{"compound": "YHO", "space_group": "Pnma", "system": "(011) surface", "method": "r²SCAN", "ionization potential [eV]": 5.70}
{"compound": "GaITe", "space_group": "Pnnm", "system": "(010) surface", "method": "r2SCAN+rVV10", "ionization potential [eV]": 6.01}
{"compound": "NaCl-type MgTe", "system": "(100) surface", "method": "r2SCAN+rVV10", "ionization potential [eV]": 5.17}
{"compound": "AcO4Ta", "space_group": "C2/c", "system": "(010) surface", "method": "r2SCAN+rVV10", "ionization potential [eV]": 6.67}
{"compound": "LiMgO4V", "space_group": "I-4", "system": "(110) surface", "method": "r²SCAN", "ionization potential [eV]": 7.55}
{"compound": "As9Cs5Cu15O40Rb10Sb", "space_group": "Cm", "system": "(010) surface", "method": "r²SCAN", "ionization potential [eV]": 4.75}
{"compound": "Nb4O15Sr4", "space_group": "P2_1", "system": "(001) surface", "method": "r²SCAN", "ionization potential [eV]": 5.49}
{"compound": "CsScTe3Zn", "space_group": "Cmcm", "system": "(010) surface", "method": "r²SCAN", "ionization potential [eV]": 2.30}
{"compound": "AsKS2Sc2", "space_group": "P-3m1", "system": "(01-14) surface", "method": "r2SCAN+rVV10", "ionization potential [eV]": 3.84}
{"compound": "MnO3Si clinopyroxene", "system": "(110) surface", "method": "r2SCAN+U", "ionization potential [eV]": 6.14}
{"compound": "AgCsHfTe3", "space_group": "Cmcm", "system": "(130) surface", "method": "r2SCAN+rVV10", "ionization potential [eV]": 4.66}
{"compound": "AsBi3Te3", "space_group": "P2_1/m", "system": "(101) surface", "method": "r2SCAN+rVV10", "ionization potential [eV]": 4.86}
{"compound": "InGa3O6", "space_group": "P-1", "system": "(010) surface", "method": "r²SCAN", "ionization potential [eV]": 6.98}
{"compound": "Mg2ZnSeS2", "space_group": "Cmc21", "system": "(110) surface", "method": "r²SCAN", "ionization potential [eV]": 6.66}
{"compound": "Hf2O10Pb3", "space_group": "Pbcn", "system": "(510) surface", "method": "r²SCAN", "ionization potential [eV]": 7.24}
{"compound": "KYS2", "space_group": "R-3m", "system": "(10-14) surface", "method": "r2SCAN+rVV10", "ionization potential [eV]": 5.03}
{"compound": "Hf2Ge8TaMoF32", "space_group": "P-1", "system": "(2-11) surface", "method": "r2SCAN+rVV10", "ionization potential [eV]": 5.50}
{"compound": "Ba5F2O11Sc2Ti2", "space_group": "I4/mmm", "system": "(001) surface", "method": "r²SCAN", "ionization potential [eV]": 3.54}
{"compound": "F4Rb2Sr", "space_group": "Pbam", "system": "(110) surface", "method": "r2SCAN+rVV10", "ionization potential [eV]": 6.00}
{"compound": "Cs2F6Si", "space_group": "Fm-3m", "system": "(111) surface", "method": "r²SCAN", "ionization potential [eV]": 7.82}
{"compound": "TiSnO3", "space_group": "R-3", "system": "(0001) surface", "method": "r²SCAN", "ionization potential [eV]": 5.14}
{"compound": "Ga16Ni7PtS32", "space_group": "C2/m", "system": "(001) surface", "method": "r2SCAN+rVV10", "ionization potential [eV]": 4.08}
{"compound": "Ga2SiTe", "space_group": "I-42d", "system": "(110) surface", "method": "r2SCAN+rVV10", "ionization potential [eV]": 4.97}
{"compound": "Al2CuN4P", "space_group": "I-42m", "system": "(101) surface", "method": "r²SCAN", "ionization potential [eV]": 4.72}